MoO2Br2(ads) on NH-precovered Mo(110) with a NH areal density of 7.1 × 10^14 cm⁻², 1.12 nm² of surface per periodic cell by r2SCAN+rVV10//rev-vdW-DF2 (remark: the same calculation in rev-vdW-DF2 missed its lab check on clean surfaces; the layer rearranges into a higher form than its reference, and a lower one may exist; it may split as it lands; the layer has a lower arrangement that the search missed; the search may have missed a lower arrangement of the layer) => adsorption energy relative to that on the clean surface (positive = destabilized) 0.70 eV
H2 adsorbed on Ru(0001) precovered with 9.8 CO per nm², 1.02 nm² cell by RPBE//rev-vdW-DF2 (remark: the same calculation in rev-vdW-DF2 missed its lab check on clean surfaces; it may split as it lands) => adsorption energy relative to that on the clean surface (positive = destabilized) 0.31 eV